Computed values

rucklidgeite (PbBi2Te4) by r2SCAN's bands fitted to HSE06's (with spin-orbit coupling) => SOC-included HSE06 gap of the input bands 0.18 eV
ordered Ta0.5Nb0.5O2 in #12 by r2SCAN's bands fitted to HSE06's (with spin-orbit coupling) => SOC-included HSE06 gap of the input bands 0.84 eV
Ba2SnTe3 in #15 by r2SCAN's bands fitted to HSE06's (with spin-orbit coupling) => SOC-included HSE06 gap of the input bands 2.14 eV
SrNb8O14 in #55, temperature: 600, bands: hse06, carriers: electrons, doping: 19 by r2SCAN's bands fitted to HSE06's (with spin-orbit coupling) => SOC-included HSE06 gap of the input bands 0.92 eV
Cu2SiS3 in #36 by r2SCAN's bands fitted to HSE06's (with spin-orbit coupling) => SOC-included HSE06 gap of the input bands 2.37 eV
Ga2SiTe in #122, temperature: 300, bands: hse06, carriers: electrons, doping: 19 by r2SCAN's bands fitted to HSE06's (with spin-orbit coupling) => SOC-included HSE06 gap of the input bands 1.24 eV
Ga4SiSb2Te in #121 by r2SCAN's bands fitted to HSE06's (with spin-orbit coupling) => SOC-included HSE06 gap of the input bands 0.89 eV
chalcopyrite MgSnP2 by r2SCAN's bands fitted to HSE06's (with spin-orbit coupling) => SOC-included HSE06 gap of the input bands 2.24 eV
ordered Ge0.5Si0.5O2 in #82 by r2SCAN's bands fitted to HSE06's (with spin-orbit coupling) => SOC-included HSE06 gap of the input bands 6.74 eV
LiInS2 in Pna21 by r2SCAN's bands fitted to HSE06's (with spin-orbit coupling) => SOC-included HSE06 gap of the input bands 3.33 eV
ilmenite-type TiSnO3 by r2SCAN's bands fitted to HSE06's (with spin-orbit coupling) => SOC-included HSE06 gap of the input bands 1.85 eV
wurtz-stannite Cu2HgSiS4 by r2SCAN's bands fitted to HSE06's (with spin-orbit coupling) => SOC-included HSE06 gap of the input bands 1.69 eV
stannite-type Cu2ZnGeS4 by r2SCAN's bands fitted to HSE06's (with spin-orbit coupling) => SOC-included HSE06 gap of the input bands 1.64 eV
NaSbI4 in #12 by r2SCAN's bands fitted to HSE06's (with spin-orbit coupling) => SOC-included HSE06 gap of the input bands 1.74 eV
HgZn2Te3 in #9 by r2SCAN's bands fitted to HSE06's (with spin-orbit coupling) => SOC-included HSE06 gap of the input bands 1.14 eV
Cu2SiSe3 in #9 by r2SCAN's bands fitted to HSE06's (with spin-orbit coupling) => SOC-included HSE06 gap of the input bands 1.41 eV
CaCuAs in #194 by r2SCAN's bands fitted to HSE06's (with spin-orbit coupling) => SOC-included HSE06 gap of the input bands 0.47 eV
Ga4GeSb2Te in #82, temperature: 900, bands: hse06, carriers: electrons, doping: 19 by r2SCAN's bands fitted to HSE06's (with spin-orbit coupling) => SOC-included HSE06 gap of the input bands 0.85 eV
chalcopyrite AgAlTe2, temperature: 600, bands: hse06, carriers: electrons, doping: 19 by r2SCAN's bands fitted to HSE06's (with spin-orbit coupling) => SOC-included HSE06 gap of the input bands 1.94 eV
RbZn(SO4)Cl in #14 by r2SCAN's bands fitted to HSE06's (with spin-orbit coupling) => SOC-included HSE06 gap of the input bands 6.54 eV
CuAl5Te8 in P-42m by r2SCAN's bands fitted to HSE06's (with spin-orbit coupling) => SOC-included HSE06 gap of the input bands 1.55 eV
CuMg2InS4 in #121 by r2SCAN's bands fitted to HSE06's (with spin-orbit coupling) => SOC-included HSE06 gap of the input bands 2.60 eV
BaCu2GeSe4 in P3121 by r2SCAN's bands fitted to HSE06's (with spin-orbit coupling) => SOC-included HSE06 gap of the input bands 1.53 eV
ullmannite-type BiIrTe by r2SCAN's bands fitted to HSE06's (with spin-orbit coupling) => SOC-included HSE06 gap of the input bands 0.86 eV